Formula  Method  Remark  Distance to the nearest W atom (at the easiest hop's saddle) [Å]  Height above the clean surface's outermost atom (at the easiest hop's saddle) [Å]  Bader charge (at the easiest hop's saddle) [e]  Magnitude of its Hirshfeld spin moment (at the easiest hop's saddle) [μB]
single tantalum atom on the (110) face of tungsten  r2SCAN+rVV10  -  2.47  1.96  0.33  0.00
lone Mo adatom on a double pseudomorphic W layer supported on Mo(110)  r2SCAN+rVV10  the added element's arrangement is assumed  2.38  1.89  -0.02  0.00